First-principles data

At the r2SCAN ΔSCF on r2SCAN+rVV10 geometries level, a C atom (in CH3; bonded to 3 H, and to Si of the surface) of reacted GaMe (split into GaHO (with OH from the slab, with no bond to the surface) and CH3 (on Si)) on α-cristobalite SiO2(101) with 4.9 single silanols per nm² (coverage 0.61 per nm²) (remark: not checked against measurements; other products may be lower) shows a core-level C 1s binding-energy shift (relative to C bonded to 3 H and Ga in gaseous GaMe) of 0.48 eV, an initial-state part of the C 1s shift (relative to C bonded to 3 H and Ga in gaseous GaMe) of 0.98 eV and a final-state (screening) part of the C 1s shift (relative to C bonded to 3 H and Ga in gaseous GaMe) of -0.50 eV.